Calculated properties

According to optB88-vdW//rev-vdW-DF2, the Rh$_2$Si (111) surface (space group Pnma) (outer planes as cut: Rh/Rh/Si/Si at depths of 0.0/0.2/0.8/1.0 Å, axes: 5.5 × 3.9 × 7.4 Å) (remark: not checked against measurements) has a work function of 4.66 eV.